bare monoclinic HfO2(-111), Cl atom (in Cl3Si; bonded to Si) of the adsorbed product of the step SiCl3* → SiCl2* + Cl* (earlier: Si2Cl6 dissociates at its bond to SiCl3; SiCl3 = trichlorosilyl), coverage 0.76 per nm²; HSE06 ΔSCF on r²SCAN+rVV10 geometries (remark: not checked against measurements; the product may have lower forms); Cl 2p3/2 core-level shift (CLS) from the line of Cl bound to Si in gas-phase Si2Cl6: -2.17 eV
H–Si(110) (one Si–H bond per top-layer atom), Cl atom (bonded to Si of the surface) of reacted ClF3 (split into Cl (on Si) and 3 × F (on Si)), adsorption density 0.80 nm⁻²; PBEsol ΔSCF on r²SCAN+rVV10 geometries (remark: not checked against measurements; other products may be lower); E_B(Cl 2p3/2) − E_B(Cl 2p3/2 of Cl bonded to 3 F in gas-phase ClF3): -8.90 eV